At the DD-RSH-CAM level, an interstitial Ta atom in hexagonal molybdenum(IV) telluride shows a minimum Ta–Mo interatomic distance in charge state +1 of 2.62 Å, a minimum Ta–Mo interatomic distance in charge state 0 of 2.62 Å and a minimum Ta–Mo interatomic distance in charge state -1 of 2.62 Å.